Calculated properties

single Ir-for-Sc substitution 4.9 Å under the mixed Al–Sc termination of Al3Sc(111) by rev-vdW-DF2 -> height of the iridium atom over the uppermost atoms of the pristine surface -4.49 Å, distance of Ir from the ideal lattice position 0.71 Å, minimum Ir–Al interatomic distance 2.51 Å, Bader charge of the iridium atom -3.21 e, maximum relaxation distance of any host atom 0.19 Å
gas-phase electron-impact dissociative ionization e + AlClBr → AlCl⁺ + Br + 2e by PBE0-D3(BJ)//ωB97X-D3(BJ) (remark: not checked against measurements) -> thermochemical threshold at 0 K 11.61 eV